| Formula | Case | Method | Remark | lg(r/s⁻¹) per free surface site, gas → TS, 1 Torr, 400 °C | lg(r/s⁻¹) per free surface site, gas → TS, 1 Torr, 600 °C | lg(r/s⁻¹) per free surface site, gas → TS, 1 Torr, 800 °C | lg(r/s⁻¹) per free surface site, gas → TS, 1 Torr, 1000 °C | log10 k_ads→TS (k in s⁻¹) at 400 °C | log10 k_ads→TS (k in s⁻¹) at 600 °C |
|---|---|---|---|---|---|---|---|---|---|
| otherwise H-covered Si(001)-2×1 | reaction PH3(g) → PH2* + H* (dissociative adsorption) at the two atoms of one dimer (bare Si and bare Si), 2.36 nm² cell | transition-state theory on HSE06-D3(BJ)//r2SCAN+rVV10 with a CCSD(T) cluster correction | r2SCAN+rVV10 missed its lab check on barriers | 3.9 | 3.6 | 3.4 | 3.3 | 7.3 | 8.5 |